According to r²SCAN, Ca5Y3S8 (space group R-3m) has an Y 4d PDOS per atom integrated over occupied states of 2.1, a S 3p PDOS per atom integrated over occupied states of 5.1 and a centre of gravity of the occupied S 3p states with respect to the Fermi energy of -4.99 eV.
According to r²SCAN, Ba2Mg3Pt2 (space group C2/m) has a Ba 5p PDOS per atom integrated over occupied states of 6.0, a centre of gravity of the occupied Ba 5p states with respect to the Fermi energy of -13.96 eV, a Pt 5d PDOS per atom integrated over occupied states of 9.5 and a centre of gravity of the occupied Pt 5d states with respect to the Fermi energy of -2.96 eV.
At the r²SCAN level, Au3AlBi2 (space group Pm) shows an Au 5d PDOS per atom integrated over occupied states of 9.6, a centre of gravity of the occupied Au 5d states with respect to the Fermi energy of -4.98 eV, an Al 3p PDOS per atom integrated over occupied states of 2.2, a centre of gravity of the occupied Al 3p states with respect to the Fermi energy of -4.10 eV, a Bi 6s PDOS per atom integrated over occupied states of 1.9 and a centre of gravity of the occupied Bi 6s states with respect to the Fermi energy of -10.91 eV.
At the r2SCAN+rVV10 level, BaSn2P2 (space group R-3m) shows a Ba 5p PDOS per atom integrated over occupied states of 6.0, a centre of gravity of the occupied Ba 5p states with respect to the Fermi energy of -14.26 eV, a Sn 5s PDOS per atom integrated over occupied states of 1.6, a centre of gravity of the occupied Sn 5s states with respect to the Fermi energy of -7.13 eV, a Sn 5p PDOS per atom integrated over occupied states of 2.2 and a P 3p PDOS per atom integrated over occupied states of 4.1.
According to r2SCAN+rVV10, Bi2AlTe2BrCl4 (space group C2/c) has a Bi 6s PDOS per atom integrated over occupied states of 1.9, a bismuth 6s band centre (filled states only, valence band top at zero) of -10.32 eV, a Bi 6p PDOS per atom integrated over occupied states of 2.4, an Al 3p PDOS per atom integrated over occupied states of 1.5, a Te 5s PDOS per atom integrated over occupied states of 1.9 and a tellurium 5s band centre (filled states only, valence band top at zero) of -10.26 eV.
According to r²SCAN, Au2GeBi2 (space group P-1) has a Bi 6s PDOS per atom integrated over occupied states of 1.9, a centre of gravity of the occupied Bi 6s states with respect to the Fermi energy of -10.92 eV, a Bi 6p PDOS per atom integrated over occupied states of 3.1 and a centre of gravity of the occupied Bi 6p states with respect to the Fermi energy of -3.01 eV.
According to r²SCAN, ScPdAu (space group Cmcm) has a Sc 3d PDOS per atom integrated over occupied states of 1.8, a centre of gravity of the occupied Sc 3d states with respect to the Fermi energy of -2.76 eV, a Pd 4d PDOS per atom integrated over occupied states of 9.4, a centre of gravity of the occupied Pd 4d states with respect to the Fermi energy of -2.83 eV, an Au 5d PDOS per atom integrated over occupied states of 9.6 and a centre of gravity of the occupied Au 5d states with respect to the Fermi energy of -5.42 eV.
At the r²SCAN level, HfZr2In (space group P4/mmm) shows a Hf 5d PDOS per atom integrated over occupied states of 2.9, a centre of gravity of the occupied Hf 5d states with respect to the Fermi energy of -1.48 eV, a Zr 4d PDOS per atom integrated over occupied states of 3.1, a centre of gravity of the occupied Zr 4d states with respect to the Fermi energy of -1.45 eV, an In 5s PDOS per atom integrated over occupied states of 1.1 and a centre of gravity of the occupied In 5s states with respect to the Fermi energy of -6.04 eV.
According to r²SCAN, Ba3Sr4Ca4 (space group C2/m) has a Ba 5p PDOS per atom integrated over occupied states of 6.0 and a centre of gravity of the occupied Ba 5p states with respect to the Fermi energy of -14.50 eV.
According to r2SCAN+U+rVV10, KMnTiCl6 (space group C2/c) has a K 3p PDOS per atom integrated over occupied states of 6.0, a potassium 3p band centre (filled states only, valence band top at zero) of -12.72 eV, a Mn 3d PDOS per atom integrated over occupied states of 5.2, a manganese 3d band centre (filled states only, valence band top at zero) of -3.43 eV, a Ti 3d PDOS per atom integrated over occupied states of 2.4 and a titanium 3d band centre (filled states only, valence band top at zero) of -2.58 eV.
According to r²SCAN, Li2Ac3OsO9 (space group P-3m1) has an Ac 6d PDOS per atom integrated over occupied states of 1.0, a centre of gravity of the occupied Ac 6d states with respect to the Fermi energy of -3.05 eV, an Ac 5f PDOS per atom integrated over occupied states of 0.4, a centre of gravity of the occupied Ac 5f states with respect to the Fermi energy of -2.63 eV, an Os 5d PDOS per atom integrated over occupied states of 4.8 and a centre of gravity of the occupied Os 5d states with respect to the Fermi energy of -6.33 eV.
According to r²SCAN, La2Pd3InGa4 (space group P-4m2) has a Ga 4p PDOS per atom integrated over occupied states of 2.1 and a centre of gravity of the occupied Ga 4p states with respect to the Fermi energy of -2.56 eV.
According to r²SCAN, Ce2YbPdPt2Sn3 (space group Amm2) has an Yb 4f PDOS per atom integrated over occupied states of 13.7, a centre of gravity of the occupied Yb 4f states with respect to the Fermi energy of -0.53 eV, a Pd 4d PDOS per atom integrated over occupied states of 9.2, a centre of gravity of the occupied Pd 4d states with respect to the Fermi energy of -3.68 eV, a Pt 5d PDOS per atom integrated over occupied states of 9.0 and a centre of gravity of the occupied Pt 5d states with respect to the Fermi energy of -3.52 eV.
According to r2SCAN+rVV10, KHIF (space group Cm) has a F 2p PDOS per atom integrated over occupied states of 5.6 and a fluorine 2p band centre (filled states only, valence band top at zero) of -5.45 eV.
According to r²SCAN, Ba2Ir12Si7 (space group P-6) has a Ba 5p PDOS per atom integrated over occupied states of 5.9, a centre of gravity of the occupied Ba 5p states with respect to the Fermi energy of -12.37 eV, an Ir 5d PDOS per atom integrated over occupied states of 8.1, a centre of gravity of the occupied Ir 5d states with respect to the Fermi energy of -3.13 eV, a Si 3p PDOS per atom integrated over occupied states of 2.8 and a centre of gravity of the occupied Si 3p states with respect to the Fermi energy of -4.63 eV.
At the r2SCAN+U level, Rb2CaNpO4 (space group P2/m) shows a Rb 4p PDOS per atom integrated over occupied states of 5.9, a rubidium 4p band centre (filled states only, valence band top at zero) of -11.78 eV, a Np 6d PDOS per atom integrated over occupied states of 1.5, a neptunium 6d band centre (filled states only, valence band top at zero) of -3.62 eV, a Np 5f PDOS per atom integrated over occupied states of 3.8 and a neptunium 5f band centre (filled states only, valence band top at zero) of -1.03 eV.
According to r2SCAN+rVV10, C7H5Cl5OTi (space group P-1) has a Ti 3d PDOS per atom integrated over occupied states of 2.2, a titanium 3d band centre (filled states only, valence band top at zero) of -2.67 eV, a H 1s PDOS per atom integrated over occupied states of 0.7, a hydrogen 1s band centre (filled states only, valence band top at zero) of -4.89 eV, a C 2p PDOS per atom integrated over occupied states of 2.7 and a carbon 2p band centre (filled states only, valence band top at zero) of -4.12 eV.
At the r²SCAN level, Ba2Pd6GaAl (space group R-3m) shows a Ga 4p PDOS per atom integrated over occupied states of 2.3, a centre of gravity of the occupied Ga 4p states with respect to the Fermi energy of -2.46 eV, an Al 3p PDOS per atom integrated over occupied states of 2.1 and a centre of gravity of the occupied Al 3p states with respect to the Fermi energy of -2.95 eV.
At the r2SCAN+rVV10 level, La2YSe3 (space group Fddd) shows a La 5d PDOS per atom integrated over occupied states of 2.2, a La 4f PDOS per atom integrated over occupied states of 0.2, a centre of gravity of the occupied La 4f states with respect to the Fermi energy of -2.24 eV, an Y 4d PDOS per atom integrated over occupied states of 2.0, a Se 4p PDOS per atom integrated over occupied states of 4.5 and a centre of gravity of the occupied Se 4p states with respect to the Fermi energy of -4.70 eV.
At the r2SCAN+rVV10 level, C17H12Cl2N2O2Pb (space group P-1) shows a N 2p PDOS per atom integrated over occupied states of 3.6, a nitrogen 2p band centre (filled states only, valence band top at zero) of -4.52 eV, a H 1s PDOS per atom integrated over occupied states of 0.7, a hydrogen 1s band centre (filled states only, valence band top at zero) of -6.01 eV, a Pb 6s PDOS per atom integrated over occupied states of 1.9 and a lead 6s band centre (filled states only, valence band top at zero) of -5.36 eV.
At the r2SCAN+rVV10 level, C8H2CdCl2O4 (space group P2_1/c) shows an O 2p PDOS per atom integrated over occupied states of 4.8, an oxygen 2p band centre (filled states only, valence band top at zero) of -3.41 eV, a Cl 3p PDOS per atom integrated over occupied states of 5.0 and a chlorine 3p band centre (filled states only, valence band top at zero) of -2.84 eV.
According to r²SCAN, Sc6Au5Ga (space group Cmmm) has a Sc 3d PDOS per atom integrated over occupied states of 1.9, a centre of gravity of the occupied Sc 3d states with respect to the Fermi energy of -2.40 eV, an Au 5d PDOS per atom integrated over occupied states of 9.6, a centre of gravity of the occupied Au 5d states with respect to the Fermi energy of -5.27 eV, a Ga 4s PDOS per atom integrated over occupied states of 1.3 and a centre of gravity of the occupied Ga 4s states with respect to the Fermi energy of -6.53 eV.
According to r²SCAN, ScTaFeCo (space group F-43m) has a Sc 3d PDOS per atom integrated over occupied states of 2.0, a centre of gravity of the occupied Sc 3d states with respect to the Fermi energy of -2.21 eV, a Ta 5d PDOS per atom integrated over occupied states of 4.0, a centre of gravity of the occupied Ta 5d states with respect to the Fermi energy of -2.50 eV, a Fe 3d PDOS per atom integrated over occupied states of 6.9 and a centre of gravity of the occupied Fe 3d states with respect to the Fermi energy of -1.64 eV.
According to r²SCAN, Pt2CuSn4 (space group R-3m) has a Sn 5p PDOS per atom integrated over occupied states of 2.6 and a centre of gravity of the occupied Sn 5p states with respect to the Fermi energy of -3.74 eV.
At the r2SCAN+rVV10 level, BaZrSe3 (space group C222_1) shows a Ba 5p PDOS per atom integrated over occupied states of 6.0, a centre of gravity of the occupied Ba 5p states with respect to the Fermi energy of -13.56 eV, a Zr 4d PDOS per atom integrated over occupied states of 2.8, a Se 4p PDOS per atom integrated over occupied states of 4.8 and a centre of gravity of the occupied Se 4p states with respect to the Fermi energy of -2.45 eV.
At the r²SCAN level, MnCoRh6 (space group P4/mmm) shows a Mn 3d PDOS per atom integrated over occupied states of 5.5, a centre of gravity of the occupied Mn 3d states with respect to the Fermi energy of -2.95 eV, a Co 3d PDOS per atom integrated over occupied states of 7.5, a centre of gravity of the occupied Co 3d states with respect to the Fermi energy of -2.90 eV, a Rh 4d PDOS per atom integrated over occupied states of 8.2 and a centre of gravity of the occupied Rh 4d states with respect to the Fermi energy of -2.94 eV.
At the r2SCAN+rVV10 level, CH3Cl3Sn (space group Pnma) shows a Sn 5s PDOS per atom integrated over occupied states of 1.1, a tin 5s band centre (filled states only, valence band top at zero) of -6.97 eV, a Sn 5p PDOS per atom integrated over occupied states of 1.7, a C 2p PDOS per atom integrated over occupied states of 3.6, a carbon 2p band centre (filled states only, valence band top at zero) of -3.12 eV and a H 1s PDOS per atom integrated over occupied states of 0.8.
At the r²SCAN level, Sc2PdIn (space group P4/mmm) shows a Sc 3d PDOS per atom integrated over occupied states of 1.8, a centre of gravity of the occupied Sc 3d states with respect to the Fermi energy of -1.95 eV, a Pd 4d PDOS per atom integrated over occupied states of 9.3, a centre of gravity of the occupied Pd 4d states with respect to the Fermi energy of -3.27 eV, an In 5s PDOS per atom integrated over occupied states of 1.2 and a centre of gravity of the occupied In 5s states with respect to the Fermi energy of -6.14 eV.
At the r2SCAN+rVV10 level, Rb3Ta2NCl10 (space group I4/mmm) shows a Rb 4p PDOS per atom integrated over occupied states of 6.0, a rubidium 4p band centre (filled states only, valence band top at zero) of -8.57 eV, a Ta 5d PDOS per atom integrated over occupied states of 2.7, a tantalum 5d band centre (filled states only, valence band top at zero) of -2.90 eV, a N 2p PDOS per atom integrated over occupied states of 3.9 and a nitrogen 2p band centre (filled states only, valence band top at zero) of -1.73 eV.
According to r²SCAN, ScZrTaO6 (space group P4_2nm) has an O 2p PDOS per atom integrated over occupied states of 4.9 and an oxygen 2p band centre (filled states only, valence band top at zero) of -2.44 eV.
At the r2SCAN+rVV10 level, C4H14O8P2Zn (space group C2/c) shows a P 3p PDOS per atom integrated over occupied states of 1.3, a phosphorus 3p band centre (filled states only, valence band top at zero) of -4.95 eV, an O 2p PDOS per atom integrated over occupied states of 5.1 and an oxygen 2p band centre (filled states only, valence band top at zero) of -2.88 eV.
According to r²SCAN, TiCuSiP (space group P4/nmm) has a Ti 3d PDOS per atom integrated over occupied states of 3.1, a centre of gravity of the occupied Ti 3d states with respect to the Fermi energy of -2.59 eV, a Cu 3d PDOS per atom integrated over occupied states of 9.7, a centre of gravity of the occupied Cu 3d states with respect to the Fermi energy of -4.09 eV, a Si 3p PDOS per atom integrated over occupied states of 2.9 and a centre of gravity of the occupied Si 3p states with respect to the Fermi energy of -4.43 eV.